First-principles data

r2SCAN+rVV10 run on Pb2AuBr6 (space group P21/c) finished: field gradient Vzz (Au) = -4.44 ×10²¹ V/m², field gradient's asymmetry (Au) = 0.64, quadrupole coupling size (Au) = 58.8 MHz, highest NQR line (Au) = 31.3 MHz
r2SCAN meta-GGA run on Rh3PdPt4 (space group I4/mmm) finished: field gradient Vzz (Pt) = -0.69 ×10²¹ V/m², field gradient's asymmetry (Pt) = 0.69
r2SCAN meta-GGA run on Co8Au (space group I4/mmm) finished: field gradient Vzz (Au) = 2.18 ×10²¹ V/m², field gradient's asymmetry (Au) = 0.00, quadrupole coupling size (Au) = 28.9 MHz, highest NQR line (Au) = 14.4 MHz
r2SCAN+rVV10 run on C18H22Br4Hg2S2 (space group P-1) finished: field gradient Vzz (Hg) = 28.0 ×10²¹ V/m², field gradient's asymmetry (Hg) = 0.79, quadrupole coupling size (Hg) = 262 MHz, highest NQR line (Hg) = 144 MHz
r2SCAN meta-GGA run on MoSi2-type Au2Al finished: field gradient Vzz (Au) = -17.4 ×10²¹ V/m², field gradient's asymmetry (Au) = 0.00, quadrupole coupling size (Au) = 230 MHz, highest NQR line (Au) = 115 MHz
r2SCAN meta-GGA run on La12YMg3 (space group P4/mmm) finished: field gradient Vzz (Y) = -1.18 ×10²¹ V/m²
r2SCAN meta-GGA run on Ca8PdAu2 (space group C2/m) finished: field gradient Vzz (Au) = -13.7 ×10²¹ V/m², field gradient's asymmetry (Au) = 0.53
r2SCAN meta-GGA run on CuAuTe2Se2 (space group P2/c) finished: field gradient Vzz (Au) = 21.7 ×10²¹ V/m², field gradient's asymmetry (Au) = 0.30
r2SCAN+rVV10 run on La3IrBiO (space group P21/m) finished: field gradient Vzz (Ir) = -11.7 ×10²¹ V/m², field gradient's asymmetry (Ir) = 0.74, quadrupole coupling size (Ir) = 231 MHz, highest NQR line (Ir) = 125 MHz
r2SCAN meta-GGA run on Sr2LaIrO6 (space group P21/c) finished: field gradient Vzz (Ir) = 23.2 ×10²¹ V/m², field gradient's asymmetry (Ir) = 0.60, quadrupole coupling size (Ir) = 458 MHz, highest NQR line (Ir) = 242 MHz
r2SCAN meta-GGA run on Rh6PtCu (space group C2/m) finished: field gradient Vzz (Pt) = -4.62 ×10²¹ V/m², field gradient's asymmetry (Pt) = 0.33
r2SCAN meta-GGA run on Hf4AuGaC2 (space group P-6m2) finished: field gradient Vzz (C) = 0.17 ×10²¹ V/m²
r2SCAN+rVV10 run on Ag3Au2Br8 (space group P-1) finished: field gradient Vzz (Au) = 10.1 ×10²¹ V/m², field gradient's asymmetry (Au) = 0.05, quadrupole coupling size (Au) = 134 MHz, highest NQR line (Au) = 66.9 MHz
r2SCAN meta-GGA run on MoPd6Au (space group P4/mmm) finished: field gradient Vzz (Au) = 5.40 ×10²¹ V/m², field gradient's asymmetry (Au) = 0.00
r2SCAN meta-GGA run on Nb2PtAl (space group P4/mmm) finished: field gradient Vzz (Pt) = -20.7 ×10²¹ V/m², field gradient's asymmetry (Pt) = 0.00
r2SCAN meta-GGA run on CaAuZn2Ga (space group Imm2) finished: field gradient Vzz (Au) = -10.5 ×10²¹ V/m², field gradient's asymmetry (Au) = 0.71